r2SCAN predicts that CeCu2Si2 (I4/mmm) has an ε_2^inter(3 eV) of 13 and an ε_2^inter(5 eV) of 11.

r²SCAN+U predicts that Ba2AcNpO6 (P21/c) has a computed bandgap energy of 1.84 eV.